When WLuBa2O6 in C2/m, #12 is calculated with MS-B86bl, the enthalpy of formation is -2.73 eV atom⁻¹.
We ran r²SCAN on Rh3TiZr2 in P4/mmm, #123 and found that its enthalpy of formation is -0.80 eV atom⁻¹.
When Mg4GeSe5 in I4/m, #87 is calculated with vdW-DF2 (remark: doubtful: the cell's symmetry or starting geometry may have kept it from a lower structure), the enthalpy of formation is -1.09 eV atom⁻¹.
We ran HSE on MnPdCuGe2 in I-4m2 and found that its enthalpy of formation is -0.14 eV atom⁻¹.
When ordered Ti5Al0.5Ga0.5 in C2/m, #12 is calculated with HSE, the enthalpy of formation is -0.16 eV atom⁻¹.
When PtRhTi2Si2 in P-6m2, #187 is calculated with SevenNet-l3i5 (machine-learned potential) (remark: doubtful: it relaxed to a cell whose proportions differ from the given one's by over 8%), the enthalpy of formation is -0.88 eV atom⁻¹.
We ran r²SCAN on CuBaSbSe3 in P2_1/m, #11 and found that its enthalpy of formation is -0.95 eV atom⁻¹.
When Au4CdSc in F-43m, #216 is calculated with GGA-PBEsol, the enthalpy of formation is -0.33 eV atom⁻¹.
When BeNa4As2 in R-3m, #166 is calculated with GGA-PBEsol, the enthalpy of formation is -0.35 eV atom⁻¹.
When TiMnF6 in P-1, #2 is calculated with r²SCAN (remark: doubtful: it includes the strain energy of another functional's geometry), the enthalpy of formation is -3.43 eV atom⁻¹.
When NiPtLa in Imma, #74 is calculated with GGA-PBEsol, the enthalpy of formation is -0.74 eV atom⁻¹.
When AsSeCl in P21/m is calculated with r2SCAN+D3(BJ), the enthalpy of formation is -0.42 eV atom⁻¹.
When AuLaBaS3 in Cmcm, #63 is calculated with HSE, the enthalpy of formation is -1.82 eV atom⁻¹.
We ran r²SCAN on Ni3Mo in Pm-3n, #223 and found that its enthalpy of formation is 0.00 eV atom⁻¹.
We ran GGA-PBEsol on ordered Cs0.25K0.25Rb0.5BrF in Amm2, #38 and found that its enthalpy of formation is -1.88 eV atom⁻¹.
We ran DFT-LDA on Al2AgMgSr in Imm2, #44 and found that its enthalpy of formation is -0.26 eV atom⁻¹.
We ran GGA-PBEsol on Ba3P2O8 in R-3m and found that its enthalpy of formation is -2.98 eV atom⁻¹. In experiments on it, the formation enthalpy is -4174 kJ/mol, or -3.328 eV/atom (298.15 K).
We ran r2SCAN+D3(BJ) on Ga2ZnSc3 in P4/mmm, #123 and found that its enthalpy of formation is -0.62 eV atom⁻¹.
When Ta2VSi6 in C222 is calculated with OFR2 (remark: doubtful: it includes the strain energy of another functional's geometry), the enthalpy of formation is -0.42 eV atom⁻¹.
When Y6AlSn in P4/mmm is calculated with DFT-LDA (remark: doubtful: it includes the strain energy of another functional's geometry), the enthalpy of formation is -0.34 eV atom⁻¹.
We ran GGA-PBEsol on full-Heusler BiAuSr2 and found that its enthalpy of formation is -0.84 eV atom⁻¹.
When Cd2SrO3 in Immm, #71 is calculated with SevenNet-0 (machine-learned potential), the enthalpy of formation is -1.56 eV atom⁻¹.
When GaCuW2 in Pmmm, #47 is calculated with PET-MAD-S 1.6 (machine-learned potential), the enthalpy of formation is 0.31 eV atom⁻¹.
We ran r2SCAN+rVV10+SOC on ZnSn2PbSe3S in Cm, #8 and found that its enthalpy of formation is -0.53 eV atom⁻¹.
When KNa2POS3 in Cm is calculated with r2SCAN+D3(BJ)-ATM (remark: doubtful: it includes the strain energy of another functional's geometry), the enthalpy of formation is -1.48 eV atom⁻¹.
We ran r2SCAN+SOC on AlInSrGe2 in P3m1, #156 and found that its enthalpy of formation is -0.42 eV atom⁻¹.
When K3Ag3Bi2 in R-3m is calculated with PBEsol+SOC (remark: doubtful: it includes the strain energy of another functional's geometry), the enthalpy of formation is -0.22 eV atom⁻¹.
We ran MS1 on W2TaN3 in P4/mmm, #123 and found that its enthalpy of formation is -0.44 eV atom⁻¹.
We ran GGA-PBEsol on ScAsO4 in P2/c, #13 and found that its enthalpy of formation is -2.27 eV atom⁻¹.
We ran PET-OMAD-S (machine-learned potential) on CsGaAsH in P3m1 and found that its enthalpy of formation is -0.38 eV atom⁻¹.
We ran r²SCAN on CsTlCu2Cl4 in I222 and found that its enthalpy of formation is -1.15 eV atom⁻¹.
We ran r2SCAN+D3(BJ)-ATM on NbTe2Br2 in P-1 and found that its enthalpy of formation is -0.79 eV atom⁻¹.